First-principles data

| compound | symmetry | case | method | mean density of states in a window of roughly ±0.4 eV centred on E$_F$ [states/eV per atom] | spin polarization near the Fermi level [%] | cell spin magnetic moment [μ_B] | maximum spin magnetic moment on a single atom [μ_B] |
|---|---|---|---|---|---|---|---|
| ZrRh2Cu | Fm-3m | Ni substituting for Cu, 1 in 8 | GGA-PBEsol | 0.763 | -9.77 | 1.911 | 0.764 |